| compound | symmetry | method | net spin moment [μ_B/atom] |
|---|---|---|---|
| Ba2CuTeO6 | I4/mmm | HSE06 | 0.0 |
| chalcopyrite LiInS₂ | - | r2SCAN+rVV10 | 0.0 |